compound, system, method, remark, result
free pair of neutral xenon and lutetium atoms, "zero of energy at infinitely separated atoms, lowest electronic state obtained", scalar-relativistic PBE0, not checked against measurements, two-body interaction energy at 0.4 Å separation 8298.9 eV; two-body interaction energy at 0.45 Å separation 5707.9 eV; two-body interaction energy at 0.5 Å separation 4056.0 eV; two-body interaction energy at 0.6 Å separation 2202.8 eV; two-body interaction energy at 0.7 Å separation 1256.5 eV; two-body interaction energy at 0.8 Å separation 744.2 eV
monoclinic HfO₂, "F interstitial (Fᵢ), spin state with total moment 1 μB for defect charge 0 and 0 μB for defect charge -1, metastable form of the defect at charge 0", r2SCAN meta-GGA, from an extrapolated curve; such values missed their lab check, "E(q = 0, Req of q = -1) − E(q = 0, Req of q = 0) 1.20 eV; Huang–Rhys factor for lattice relaxation after the charge-state change -1 → 0, evaluated in charge state 0 36"
Co(0001) with adsorbed N(CH₃)₃, -, rev-vdW-DF2, -, change in zero-point energy upon adsorption 0.05 eV; q_ads (Bader) 0.04 e; adsorption-induced work function change at a coverage of one adsorbate per 0.85 nm² -1.26 eV; highest-frequency harmonic mode of the adsorbate 2995 cm-1
clean IrO₂(110), "etch step CHF3(g) → CHF (on 1 O) + 2 F (each on 1 Ir) (CHF3 breaking its C-F bond), surface unit cell of 1.20 nm²", rev-vdW-DF2//r²SCAN+rVV10, not checked against measurements; a lower path may exist; a structure isn't fully relaxed, "energy barrier from the adsorbed state 1.16 eV; transition state energy with respect to the separated reactants 0.56 eV; effective barrier, defined as the largest rise from any state to a later state 1.16 eV"
"amorphous Si₃N₄ film surface with NH₂ and NH site densities of 4.3 and 4.3 nm⁻², respectively", "reaction RuCpEt(CO)2 → RuC9H10O2* (in which the surface's Si-N bond parts; RuCpEt(CO)2 = dicarbonyl(cyclopentadienyl)(ethyl)ruthenium) at a full inhibitor layer of acetic acid (bound by AcOH + NH2* → C2H3O2* + NH3; 4.3 per nm²), 1.16 nm² surface unit cell", r²SCAN+rVV10, not checked against measurements; its edge-sharing tetrahedra may be unusually reactive; one patch of a glass that a learned potential made; the slab has a lower form, "ETS relative to the separated reactants 0.85 eV; reaction barrier from the adsorbed state 1.69 eV; inhibitor-induced shift in transition-state energy (inhibited minus uninhibited surface, each at its best site) 0.49 eV; final-state energy with products adsorbed, relative to reactants at infinite separation -0.50 eV"
atomic phosphorus overlayer on the iridium (111) surface, 1.03 nm² surface supercell, rev-vdW-DF2, -, "average formation energy per adsorbate with respect to PH₃ and H₂ gases, 1.0 adsorbates/nm² -2.37 eV; average formation energy per adsorbate with respect to PH₃ and H₂ gases, 3.9 adsorbates/nm² -2.30 eV; average formation energy per adsorbate with respect to PH₃ and H₂ gases, 5.8 adsorbates/nm² -2.15 eV; average formation energy per adsorbate with respect to PH₃ and H₂ gases, 7.8 adsorbates/nm² -1.97 eV; average formation energy per adsorbate with respect to PH₃ and H₂ gases, 9.7 adsorbates/nm² -1.72 eV; average formation energy per adsorbate with respect to PH₃ and H₂ gases, 11.6 adsorbates/nm² -1.43 eV"
single vanadium adatom on suspended monolayer MoS₂ (1H polytype) without defects, -, r²SCAN+rVV10, not checked against measurements; assumes that the spin changes freely, "Eb for penetration through the sheet, from the landing site 2.54 eV"
gaseous Se(OMe), name: methoxoselenium, r²SCAN-D4//ωB97X-D3(BJ), not checked against measurements, VIE 8.79 eV; adiabatic ionization potential 8.65 eV; electron affinity at the fixed neutral geometry 1.54 eV; AEA 1.76 eV; VDE (anion) 1.86 eV
tetragonal (P42/nmc) Hf0.5Zr0.5O2 with In on 12.5% of the cation sites and compensating vacancies on 3.12% of the O sites, "stress-free, one quasi-random Hf14Zr14In4O62 cell", DFT (PBEsol), the same calculation in r2SCAN+rVV10 missed its lab check, ΔE relative to the polar Pca2_1 phase 8.4 meV per formula unit
am-Ga₂O₃, "O atom (bonded to 4 Ga; 2.85 Å from the defect) at an O vacancy (charge 0; the missing O was bonded to 3 Ga; nearest metals Ga at 1.5 Å, Ga at 1.7 Å, Ga at 2.0 Å, Ga at 2.8 Å and Ga at 3.1 Å)", LAK on r²SCAN geometries, such values missed their lab check; a learned potential made the glass, ¹⁷O C_Q 2.93 MHz
"amorphous multicomponent oxide with In, Ga and Zn cations in a mole ratio of 3:1:2", "O atom (bonded to 2 In and 2 Zn; 2.64 Å from the defect) at an O vacancy (charge +2; the missing O was bonded to 3 In and 1 Zn; nearest metals Zn at 1.9 Å, In at 2.3 Å, In at 2.4 Å, In at 2.6 Å and In at 3.4 Å)", r2SCAN meta-GGA, such values missed their lab check; a learned potential made the glass; includes a lasting rearrangement of the glass, ¹⁷O C_Q -3.00 MHz; quadrupolar asymmetry 0.74
silicon substituting for zinc together with added hydrogen near the amorphous HfO₂/amorphous InGaZn₄O₇ interface, 2.3 Å from interface 1 on the amorphous InGaZn₄O₇ side, HISS, one site in one model; not checked against measurements, "passivation reaction energy referenced to H₂ molecules, with the Fermi level at mid-gap of amorphous InGaZn₄O₇ (negative = exothermic) -1.44 eV"
α-Al₂O₃, "O–O defect pair (Oᵢ–Oᵢ), charge -1, spin 1/2, about C1 symmetry, nucleus: O with 3 Al at 1.80 to 1.86 Å, 2.19 Å from the atom with the most spin", r²SCAN on HSE06 geometries, this charge is never the stable one, eQV_zz/h at the ¹⁷O nucleus 3.65 MHz; spin-up minus spin-down electron count in the atom's Voronoi cell 0.062 electrons
Mo(110) (clean surface), "C atom (bonded to 3 H and N; one of 8 alike) of intact adsorbed Zr(NMe2)4, at a coverage of 0.89/nm²", r²SCAN ΔSCF on r²SCAN+rVV10 geometries, "its lab check passed, but had no case like this", "C 1s core-level binding energy (CLBE, Fermi-level reference, aligned to one measured peak) 285.65 eV"
breakdown of surface-bound Al(CH₃CH(CH₃)O)Cl₂ into AlCl₂ and CH₃CH(CH₃)O adsorbates on the aluminum-terminated (110) face of γ-phase TiAl, -, r²SCAN+rVV10//rev-vdW-DF2, the same calculation in rev-vdW-DF2 missed its lab check; the slab's lower magnetic state isn't used, barrier height from the adsorbed reactant to the transition state 0.97 eV; ETS relative to the gas-phase reactant -1.83 eV
gaseous propionic acid (EtCOOH), "O atom (bonded to C), in the isolated-molecule limit", PBEsol ΔSCF on r²SCAN+rVV10 geometries, -, "O 1s core-electron binding energy (CEBE) relative to vacuum after calibration to a single measured line 538.13 eV; O 1s XPS peak shift in binding energy, referenced to O with 2 bonded H neighbours in H₂O vapour -1.77 eV"
orthorhombic PtF₆, -, rev-vdW-DF2, open d shells are described poorly without a U, cell volume per atom 14.1 A^3/atom
the gas-phase protolysis AlH(CH3)2 + HCl → AlH(CH3)Cl + CH4, -, transition-state theory with Eckart tunneling on r²SCAN-D4//ωB97X-D3(BJ), the same calculation in ωB97M-V missed its lab check on rates, log10 k_HPL at 100 °C (k in cm³/molecule/s) -10.7; log10 k_HPL at 200 °C (k in cm³/molecule/s) -11.1; log10 k_HPL at 300 °C (k in cm³/molecule/s) -11.4; log10 k_HPL at 400 °C (k in cm³/molecule/s) -11.6
amorphous In-Ga-Zn oxide (In:Ga:Zn = 4:2:3), "O atom (bonded to 2 In and 1 Ga; 3.11 Å from the defect) at an O vacancy holding one H (charge +1; as H on metal; the missing O was bonded to 1 In, 1 Ga and 1 Zn; nearest metals Ga at 1.9 Å, Zn at 2.3 Å, In at 2.6 Å, Zn at 3.0 Å and In at 3.5 Å)", LAK on r²SCAN geometries, such values missed their lab check; a learned potential made the glass, ¹⁷O C_Q 4.00 MHz
cyclo[CH₂CH₂CH₂CHCH]* to cyclo[CH₂CH₂CHCHCH]* + H* over Ni-terminated δ-Ni₂Si(100) (axes b < a < c), -, rev-vdW-DF2, -, "transition-state C–H bond length for the bond being broken 1.54 Å; ν_imag of the transition state (magnitude, slab frozen) 812 cm-1; Q_ads^TS (Bader, net) -0.18 e; zero-point vibrational energy correction to the forward reaction barrier -0.16 eV"
"polar orthorhombic (Pca21) HfO2 with Y on 3.12% of the cation sites, Gd on 3.12% of the cation sites and compensating vacancies on 1.56% of the O sites", "stress-free, one quasi-random Hf30YGdO63 cell, uniform polarization reversal through the tetragonal structure", HSE06 on r²SCAN+rVV10 geometries, the tetragonal structure is distorted; 4f levels left out, theoretical E_gap (at the transition state) 5.44 eV
rs-AlN with 12.5 cation% Mg and 4.17 cation% Mo, "relaxed lattice parameters and positions (zero stress), one Al₄₀Mg₆Mo₂N₄₈ SQS, no configurational averaging", r2SCAN meta-GGA, the same calculation in r2SCAN+rVV10 missed its lab check, relative energy with respect to the wurtzite phase 228.2 meV per formula unit
the gas-phase dissociation MoCl5(NMe3)⁻ → MoCl4(NMe3)⁻ + Cl, -, ωB97M-V//ωB97X-D3(BJ), not checked against measurements; far from the other functionals, ΔE_diss(0 K) 2.84 eV
"a-Si₂N₂O surface with 1.7 NH₂ nm⁻², 3.4 OH nm⁻² and 3.4 NH nm⁻²", "aniline adsorbed, 1.18 nm² surface unit cell", transition-state theory on HSE06-D3(BJ)//r²SCAN+rVV10, not checked against measurements; one patch of a glass that a learned potential made; the slab has a lower form, Arrhenius activation energy for molecular desorption (250 °C) 0.79 eV; log10 k_des (k_des in s⁻¹) for desorption of the intact molecule at 150 °C 7.7; log10 k_des (k_des in s⁻¹) for desorption of the intact molecule at 250 °C 9.5; log10 k_des (k_des in s⁻¹) for desorption of the intact molecule at 350 °C 10.8; log10 k_des (k_des in s⁻¹) for desorption of the intact molecule at 450 °C 11.6